Calculated properties

| Crystal | Symmetry | System | Functional | Remark | Result |
|---|---|---|---|---|---|
| 1T-TaSe2 | P-3m1, trigonal | -1.6% uniaxial deformation along [11-20] | LDA (VWN) | - | N(E) within ~0.2 eV of E_F 0.518 states/eV per atom; average Fermi velocity 5.312 10⁵ m/s |
| CsLiTeO4 | F-43m, cubic | - | SevenNet-l3i5 (machine-learned potential) | - | bulk modulus K 26 GPa |
| Ba4In2AlGaO10 | Imm2, orthorhombic | - | rMS-RPBEl | - | volume per atom 16.0 Å3/atom |
| Ta3AlC | Cmcm | - | r²SCAN | - | N(E) within ~0.2 eV of E_F 0.338 states/eV per atom |
| Be2ZnCdS4 | Pc, monoclinic | - | SevenNet-0 (machine-learned potential) | - | volume per atom 18.2 Å3/atom |
| InGa2AlAs4 | Amm2, orthorhombic | -3% uniaxial deformation along [100] | PET-OMat-S (machine-learned potential) | - | volume per atom 24.8 Å3/atom |
| Mg2Hf4CN | P-3m1, trigonal | - | GGA-PBEsol | - | lowest optical phonon frequency at Γ (imaginary shown as negative) 33.62 cm⁻¹; phonon-limited in-plane resistivity ρ_ab at room temperature 18.30 uOhm cm; phonon-limited resistivity along the c axis at room temperature 60.72 uOhm cm; e-ph coupling constant 0.288; mean free path of electrons at room temperature 7.516 nm |
| Ba2ScBiO6 | R-3, rhombohedral | - | GGA-PBEsol | without LO-TO splitting | highest optical phonon frequency at Γ 698 cm⁻¹ |
| K2SnSe3 | P-1, triclinic | ε_biax = -0.5% in the (001) plane | r²SCAN | - | total energy per atom referenced to zero strain 0.137 meV atom⁻¹; average in-plane stress (tensile positive) -0.116 GPa |
| Zr2AuZn | I4/mmm, tetragonal | - | SCAN+rVV10 | - | N(E) within ~0.2 eV of E_F 0.862 states/eV per atom; average Fermi velocity 4.928 10⁵ m/s |
| half-Heusler NbFeSb | - | - | GGA-PBEsol | - | volume per atom 17.0 Å3/atom |
| PtZnAg2 | P4mm | on the lattice of PtAuAg2 | GGA-PBEsol | - | calculated bandgap 0.00 eV |